First-principles data

At the r2SCAN level, scandium iridium copper silicide (ScIrCuSi2) (I-4m2, tetragonal) shows an average QTAIM charge of Sc of 1.63 e, an average QTAIM charge of Ir of -2.04 e, an average QTAIM charge of Cu of -0.11 e and an average QTAIM charge of Si of 0.26 e.
According to r2SCAN, the Fe-Co-Pt compound Fe6CoPt5 (Immm, orthorhombic) has an average QTAIM charge of Fe of 0.71 e, an average QTAIM charge of Co of 0.05 e and an average QTAIM charge of Pt of -0.86 e.
According to r2SCAN, YCo2P2 (P-3m1) has an average QTAIM charge of Y of 1.72 e, an average QTAIM charge of Co of 0.07 e and an average QTAIM charge of P of -0.92 e.
According to r2SCAN, the Pd-Zn compound Pd3Zn (Pmmn, orthorhombic) has an average QTAIM charge of Pd of -0.19 e and an average QTAIM charge of Zn of 0.56 e.
At the r2SCAN level, CeCrPO (P4/nmm, tetragonal) shows an average QTAIM charge of Ce of 2.03 e, an average QTAIM charge of Cr of 0.76 e, an average QTAIM charge of P of -1.52 e and an average QTAIM charge of O of -1.28 e.
At the r2SCAN+rVV10 level, potassium yttrium mercury chloride (KYHgCl6) (P-31c, trigonal) shows an average QTAIM charge of K of 0.88 e, an average QTAIM charge of Y of 2.19 e, an average QTAIM charge of Hg of 0.98 e and an average QTAIM charge of Cl of -0.67 e.
At the r2SCAN level, CsNa2Cl3·2H2O (C2/c, monoclinic) shows an average QTAIM charge of Cs of 0.87 e, an average QTAIM charge of Na of 0.89 e, an average QTAIM charge of O of -1.27 e, an average QTAIM charge of H of 0.60 e and an average QTAIM charge of Cl of -0.84 e.
At the r2SCAN level, the Co-Pd-Pt compound CoPd5Pt6 (Immm, orthorhombic) shows an average QTAIM charge of Co of 0.76 e, an average QTAIM charge of Pd of 0.10 e and an average QTAIM charge of Pt of -0.21 e.
At the r2SCAN+rVV10 level, lithium calcium uranium sulfide (LiCaUS4) (Imma, orthorhombic) shows an average QTAIM charge of Li of 0.91 e, an average QTAIM charge of Ca of 1.51 e, an average QTAIM charge of U of 2.20 e and an average QTAIM charge of S of -1.15 e.
According to r2SCAN, the Ca-Pt-Zn compound CaPtZn2 (Cmcm, orthorhombic) has an average QTAIM charge of Ca of 1.40 e, an average QTAIM charge of Pt of -1.44 e and an average QTAIM charge of Zn of 0.02 e.
At the r2SCAN+rVV10 level, TaI2Cl2 (Immm) shows an average QTAIM charge of Ta of 1.87 e, an average QTAIM charge of I of -0.35 e and an average QTAIM charge of Cl of -0.58 e.
At the r2SCAN+rVV10 level, RbCdAsCl6 (P312, trigonal) shows an average QTAIM charge of Rb of 0.89 e, an average QTAIM charge of Cd of 1.23 e, an average QTAIM charge of As of 1.38 e and an average QTAIM charge of Cl of -0.58 e.
According to r2SCAN+U, tetragonal La2CoO4 (I4/mmm, tetragonal) has an average QTAIM charge of La of 2.10 e, an average QTAIM charge of Co of 1.32 e and an average QTAIM charge of O of -1.38 e.
According to r2SCAN, Fe2Pt8In (C2/m) has an average QTAIM charge of Fe of 0.98 e, an average QTAIM charge of Pt of -0.38 e and an average QTAIM charge of In of 1.08 e.
At the r2SCAN level, SrPdAuZn (R3m) shows an average QTAIM charge of Sr of 1.42 e, an average QTAIM charge of Pd of -0.76 e, an average QTAIM charge of Au of -0.94 e and an average QTAIM charge of Zn of 0.29 e.
At the r2SCAN+U level, lithium copper chloride (Li2CuCl4) (C2/m, monoclinic) shows an average QTAIM charge of Li of 0.92 e, an average QTAIM charge of Cu of 1.02 e and an average QTAIM charge of Cl of -0.71 e.
At the r2SCAN level, the La-Co-In compound La12Co6In (Im-3, cubic) shows an average QTAIM charge of La of 0.86 e, an average QTAIM charge of Co of -1.33 e and an average QTAIM charge of In of -1.75 e.
At the r2SCAN level, RaZnCm2S5 (I4/mcm) shows an average QTAIM charge of Ra of 1.55 e, an average QTAIM charge of Zn of 0.93 e, a mean net Bader charge per curium atom of 1.86 e and an average QTAIM charge of S of -1.24 e.
At the r2SCAN+rVV10 level, RbSr3Br7 (C2/m) shows an average QTAIM charge of Rb of 0.87 e, an average QTAIM charge of Sr of 1.59 e and an average QTAIM charge of Br of -0.81 e.
According to r2SCAN+U, α-quartz-type FePO4 (P3121, trigonal) has an average QTAIM charge of Fe of 1.98 e, an average QTAIM charge of P of 3.90 e and an average QTAIM charge of O of -1.47 e.
At the r2SCAN level, sodium tantalum oxide (NaTaO3) (Cmcm, orthorhombic) shows an average QTAIM charge of Na of 0.89 e, an average QTAIM charge of Ta of 3.06 e and an average QTAIM charge of O of -1.32 e.
At the r2SCAN+U level, Mn4O7F (P21, monoclinic) shows an average QTAIM charge of Mn of 2.01 e, an average QTAIM charge of O of -1.04 e and an average QTAIM charge of F of -0.74 e.
According to r2SCAN, LaCoIr2Al4 (R-3m) has an average QTAIM charge of La of 1.38 e, an average QTAIM charge of Co of -1.00 e, an average QTAIM charge of Ir of -3.68 e and an average QTAIM charge of Al of 1.74 e.
According to r2SCAN, the V-Co-Ru-Rh compound VCoRuRh (Pmmm, orthorhombic) has an average QTAIM charge of V of 1.21 e, an average QTAIM charge of Co of -0.01 e, an average QTAIM charge of Ru of -0.48 e and an average QTAIM charge of Rh of -0.72 e.